{"compound": "cyclo[CCCH(O)CHCH]* on Ir(211)", "method": "rev-vdW-DF2", "d(O_ads–Ir_surf), shortest [Å]": 1.97, "d(C_ads–Ir_surf), shortest [Å]": 2.01, "d_O–C of the adsorbed species [Å]": 1.40, "maximum C–H bond distance in the adsorbate [Å]": 1.11, "longest intra-adsorbate C-C bond length [Å]": 1.55}